DFT results

Within HSE06-D3(BJ)//r2SCAN+rVV10, the reaction InCH3(g) → InCH3* (adsorption of a growth species) on clean InP(110) (1.47 nm² cell) (remark: not checked against measurements) is found to have an adsorption energy (negative if bound) of -2.01 eV. atomic F on the Si/Ti-terminated C54-TiSi2(131) surface (axes a < b < c, 1.4 F atoms/nm², most stable site) was studied in RPBE on rescaled rev-vdW-DF2 geometries (remark: the same calculation in rev-vdW-DF2 missed its lab check on pure metals), where its adsorption energy (F taken from gaseous HF minus ½ H2, negative if exothermic) equals -1.83 eV.